Simulation summary

α-cristobalite SiO2(101) slab bearing 4.9 single silanols (≡Si-OH) per square nanometer of surface, band of the skeletal bend at C bonded to three C and Ru (the 3rd highest in wavenumber of 4 such; 2 modes per cell) at the reacting site after the step O-H* + Ru(EtCp)(dmpd) → O-Ru(dmpd)* + EtCpH (dmpd = 2,4-dimethylpentadienyl), 1.6 nm² cell
functional: r2SCAN+rVV10
remark: such values missed their lab check in r2SCAN+rVV10; the product may have lower forms
minimum harmonic wavenumber among the band's modes: 538 cm^-1
ν̃_harm of the band's highest-wavenumber component: 560 cm^-1